When beryllium fluoride (Ia-3d) is calculated with r²SCAN0, the total magnetic moment per atom is 0.00 μB/atom.